First-principles data

HSE06 predicts that monoclinic BaSr<sub>3</sub>Mg<sub>2</sub>Si<sub>4</sub>O<sub>14</sub> (space group Cm) has an average distance from Ba to its 8 nearest neighbors of 2.783 angstrom and an average distance from Sr to its 8 nearest neighbors of 2.679 angstrom. PBEsol predicts that Ba2SrY3Ag3In3 (space group Imm2) has an average distance from Ba to its 8 nearest neighbors of 3.379 angstrom.